Q: What does r2SCAN+D3(BJ) give for Sr2PbO4 (Pbam)?
A: The electron effective mass is 0.39 m_e.

Task: estimate the DFT-PBE result for CoNdB2 (Pmn21, no. 31).
Answer: density of states within about 0.2 eV of the Fermi level 1.396 states/eV per atom, spin polarisation near the Fermi level 68.52 % and largest spin moment on one atom 3.182 μB

Task: estimate the hybrid DFT (HSE06) result for CuAuI2 (R3m, no. 160).
Answer: calculated band gap 1.51 eV

Q: What does PET-OMat-S (machine-learned potential) give for CrInO3 (R3c, no. 161) (biaxial ε∥ = -1%, (11-20) plane)?
A: The volume is 11.4 Å³/atom.

Task: estimate the DFT-PBE result for BiNi2LaSi (I4mm, no. 107).
Answer: formation energy -0.57 eV/atom

Task: estimate the DFT-PBEsol result for ZrCoBi (F-43m).
Answer: lowest optical phonon at the zone centre (negative if imaginary) 178.7 cm⁻¹, mean electronic relative permittivity 20.11, long-wavelength refractive index (mean over directions) 4.484 and birefringence (extraordinary less ordinary index) 0.000

Q: What does GW (G0W0@PBE) give for SiSe2 (Ibam, no. 72)?
A: The calculated band gap is 2.82 eV.
In experiments on SiSe2 (phase not stated), the band gap is 2.4 eV.

Q: What does DFT-PBE give for TiFeP (Pnma)?
A: The formation energy is -1.08 eV/atom.